TiSi2 (111) [Fddd] on cubic MnSe (100) by r2SCAN+rVV10 with HSE06 band edges (remark: this method failed a lab check: a barrier's change between two metals on one substrate) -> electron barrier 1.56 eV, hole barrier 0.64 eV